Computed values

Mn₆CN₂ (P3̄1m) | LDA (remark: doubtful: it relaxed to a cell whose proportions differ from the given one's by over 8%) | elastic Debye temperature 737.4 K
ordered Si₀.₁₂₅Ge₀.₈₇₅ (Cm) | GFN1-xTB (tight binding) | volume 24.0 Å³ per atom
ordered Ni₂CuIn₀.₅Ga₀.₅ (I4/mmm) | GGA-PBEsol | density of states within about 0.2 eV of the Fermi level 0.326 states/eV per atom
ordered Sc₀.₂₅In₀.₂₅Al₀.₅N (P4/mmm), with the lattice vectors of ScInGa₂N₄ | HSE | theoretical smallest direct gap 2.908 eV